vdW-DF3-opt1 run on Nb2CuCS2 [P3m1] finished: electronic density of states near the Fermi level (within about 0.2 eV) = 0.279 states/eV per atom
DFT (PBEsol) run on BaCu4P2 [P2/m] finished: volume per atom = 16.7 Å^3/atom
DFT-LDA run on Cd4S3Se [Pm], neutral vacant Cd site (site 2 of 4), 32-atom supercell, elemental reference states finished: formation energy = 3.93 eV
r2SCAN meta-GGA run on Hf2IrCo2, (100)-oriented film, thickness: approx. 10 Å, indexing: ordered cell, substitution: Ru for outermost Co finished: electronic density of states near the Fermi level (within about 0.2 eV) = 0.877 states/eV per atom
DFT (PBEsol) run on ZrTi3Sb2P2 [P3m1], neutral vacant Ti site (site 2 of 3), 32-atom supercell, elemental reference states finished: formation energy = 3.28 eV
HSE06 hybrid DFT run on Sc2Co3Si [P63/mmc], (10-10) surface, 4.3 Å film (remark: doubtful) finished: near-EF spin polarization = 27.44 %
HSE12s run on CoPtCu4 [P-3m1] finished: electronic density of states near the Fermi level (within about 0.2 eV) = 0.263 states/eV per atom, near-EF spin polarization = -11.29 %, max. atomic spin moment ms = 1.957 μ_B
r2SCAN meta-GGA run on IrWO4 [I41md] finished: electronic density of states near the Fermi level (within about 0.4 eV) = 0.454 states/eV per atom